First-principles data

When zirconium replacing hafnium (Zr<sub>Hf</sub>) (next to 6 N) in Hf<sub>2</sub>VCN<sub>2</sub> (P3m1, trigonal) (on 1 of 8 sublattice sites) is calculated with HSE06 (remark: doubtful: it includes the strain energy of another functional's geometry), the energy of substitution is -0.10 eV. When tungsten replacing cobalt (W<sub>Co</sub>) in FeSi-type CoSi (on 1 of 16 sublattice sites) is calculated with PBEsol, the energy of substitution is 2.61 eV. We ran MACE-MPA-0 (machine-learned potential) on bismuth replacing niobium (Bi<sub>Nb</sub>) in HfNbTe<sub>4</sub> (P-3m1, trigonal) (on 1 of 4 sublattice sites) (remark: doubtful: it includes the strain energy of another functional's geometry) and found that its energy of substitution is 1.51 eV. When tellurium replacing boron (Te<sub>B</sub>) in Ta<sub>3</sub>B<sub>2</sub> (P4/mbm, tetragonal) (on 1 of 12 sublattice sites) is calculated with r2SCAN+SOC (remark: doubtful: it includes the strain energy of another functional's geometry), the energy of substitution is 4.99 eV. When zirconium replacing tantalum (Zr<sub>Ta</sub>) in Ta<sub>2</sub>PdS<sub>6</sub> (C2/m, monoclinic) (on 1 of 6 sublattice sites) is calculated with MS1 (remark: doubtful: it includes the strain energy of another functional's geometry), the energy of substitution is -1.01 eV. We ran MACE-MPA-0 (machine-learned potential) on tin replacing calcium (Sn<sub>Ca</sub>) in orthorhombic CaGe<sub>2</sub>O<sub>5</sub> (on 1 of 4 sublattice sites) and found that its energy of substitution is 5.01 eV. We ran r²SCAN on indium replacing palladium (In<sub>Pd</sub>) in PtPdNi<sub>6</sub> (P4/mmm, tetragonal) (on 1 of 4 sublattice sites) and found that its energy of substitution is -0.16 eV. When chlorine replacing sulfur (Cl<sub>S</sub>) (next to 3 Al and 1 Zn) in ZnAl<sub>5</sub>S<sub>8</sub> (F-43m, cubic) (on 1 of 32 sublattice sites) is calculated with LDA (remark: doubtful: it includes the strain energy of another functional's geometry), the energy of substitution is 0.65 eV. We ran LDA on silicon replacing germanium (Si<sub>Ge</sub>) in Ba<sub>4</sub>GeP (Fddd, orthorhombic) (on 1 of 4 sublattice sites) (remark: doubtful: it includes the strain energy of another functional's geometry) and found that its energy of substitution is 0.49 eV. When iron replacing scandium (Fe<sub>Sc</sub>) in CrB-type ScSi (Cmcm, orthorhombic) (on 1 of 14 sublattice sites) is calculated with PET-OMat-S (machine-learned potential), the energy of substitution is 2.48 eV. We ran HSE06 on nitrogen replacing carbon (N<sub>C</sub>) in Ti<sub>6</sub>GaC (R-3, rhombohedral) (on 1 of 4 sublattice sites) (remark: doubtful: it includes the strain energy of another functional's geometry) and found that its energy of substitution is -2.04 eV. When iodine replacing selenium (I<sub>Se</sub>) (site 4 of 6) in Sn<sub>2</sub>Ge<sub>2</sub>Se<sub>3</sub>Te (Pm, monoclinic) (on 1 of 12 sublattice sites) is calculated with rVV10, the energy of substitution is 0.31 eV. We ran rev-vdW-DF2 on arsenic replacing selenium (As<sub>Se</sub>) (site 4 of 7) in Hf<sub>2</sub>Zr<sub>3</sub>Se<sub>7</sub>Te<sub>3</sub> (P1, triclinic) (on 1 of 14 sublattice sites) (remark: doubtful: it includes the strain energy of another functional's geometry) and found that its energy of substitution is 1.62 eV. We ran PET-OMat-S (machine-learned potential) on As substituting for S in MgCd2HgS4 (I-42m) (1 in 16) and found that its energy of substitution is 2.01 eV. When lead replacing tin (Pb<sub>Sn</sub>) in CuSn<sub>2</sub> (Fm-3m, cubic) (on 1 of 16 sublattice sites) is calculated with HSE06, the energy of substitution is 0.13 eV. When lutetium replacing lanthanum (Lu<sub>La</sub>) (6-fold site) in La<sub>3</sub>Pt<sub>9</sub>AlB<sub>2</sub> (P-3m1, trigonal) (on 1 of 6 sublattice sites) is calculated with r²SCAN, the energy of substitution is 0.27 eV.